Computed values

compound	space group	system	method	result
As2Te3	-	sheet	r2SCAN+D3(BJ)	average in-plane Young's modulus Y2D 38.07 N/m
ordered Ta0.5Nb0.5C	Pmm2	on the lattice of TaNbN2	LDA	N(E) within ~0.2 eV of EF 0.685 states/eV per atom; Fermi-surface average of vF 4.118 10⁵ m/s